Compound & Space group & Theory & Remark & Magnetic moment [μB per atom] & lab value \\
\hline
cristobalite-type phosphorus oxynitride & I212121, No. 24 & DFT (r2SCAN) & - & 0.00 & - \\
InC & Immm & r²SCAN+rVV10 & - & 0.00 & - \\
Zr6AlGe & P21/m, No. 11 & DFT (r2SCAN) & - & 0.00 & - \\
Sr3Sc3Sb4 & C2/m, No. 12 & DFT (r2SCAN) & the magnetic order is undecided & 0.10 & - \\
Hf2CO2 & P-3m1, No. 164 & r²SCAN+rVV10 & - & 0.00 & - \\
La2WO5 & P2/m, No. 10 & DFT (r2SCAN) & - & 0.00 & - \\
Ni9Ge & P4/mmm & DFT (r2SCAN) & the magnetic order is undecided & 0.51 & - \\
CaCu5-type ThNi5 & - & DFT (r2SCAN) & - & 0.23 & - \\
SbAsSe4 & C2, No. 5 & r²SCAN+rVV10 & - & 0.00 & - \\
C15 PuFe2 & - & DFT (r2SCAN) & - & 0.35 & saturation moment per atom 0.767 μB (C15 Laves (MgCu2 type)) \\
1T-niobium ditelluride & P-3m1, No. 164 & r²SCAN+rVV10 & the magnetic order is undecided & 0.00 & - \\
VMn2Co3B3 & Pmma, No. 51 & DFT (r2SCAN) & - & 1.00 & - \\
TeSeO4 & Cc, No. 9 & r²SCAN+rVV10 & - & 0.00 & - \\
CaCu5O6 & P42/mmc, No. 131 & r²SCAN+U & - & 0.00 & - \\
Ba2CuO2(BO3) & P2/m & DFT (r2SCAN) & - & 0.00 & - \\
Y2Te2S & Pnma, No. 62 & r²SCAN+rVV10 & - & 0.00 & - \\